Calculated properties

1. FePd4 in I4/m, (310) face: DFT-r2SCAN WF 4.74 eV
2. In4S3 in Pnnm: r²SCAN+rVV10 calculated energy band gap 0.76 eV
3. LiAl3SnSb2 in Imm2, carriers: holes: full matrix elements in PBEsol, on HSE06's bands hole mobility μ_h (full matrix elements) 630 cm2/V·s
4. ZrTiN2 in I4_1/amd, (100) face: DFT-r2SCAN surface energy σ 1.45 J/m^2